formula & system & functional & remark & result \\
\hline
elementary step Ir(cyclo[CH₂CH₂CHCHCH₂CHCHCH])(MeCp)(ads) → Ir(MeCp)(ads) + cyclo[CH₂CH₂CHCHCH₂CHCHCH](ads) on Ir(100) & - & rev-vdW-DF2 & close to its periodic image, so may depend on the cell's size; DFT didn't follow the whole path & transition-state Ir–C bond length for the bond being broken 3.02 Å; magnitude of the imaginary frequency at the transition state in the rigid-slab approximation 112 cm⁻¹; Bader charge on the adsorbate in the transition state (net) -0.43 e; ΔE_ZPE‡ for the forward reaction -0.01 eV \\
Ir(CH₂CHCH)* → Ir* + CH₂CHCH* step on an IrSi(011) surface (b < a < c) terminated by Si and precovered with 15.3 Si atoms per nm² & 1.57 nm² cell & rev-vdW-DF2 & the surface itself rearranges; the layer is metastable; the barrier may be too low, as DFT didn't follow the whole path & transition-state Ir–C bond length for the bond being broken 3.32 Å; magnitude of the imaginary frequency at the transition state in the rigid-slab approximation 48 cm⁻¹; Bader charge on the adsorbate in the transition state (net) -2.41 e \\